PBE run on cubic NaMg4Sc (F-43m), uniaxial strain ∥ [111]: -2.4% finished: density of states within about 0.2 eV of the Fermi level = 0.783 states/eV per atom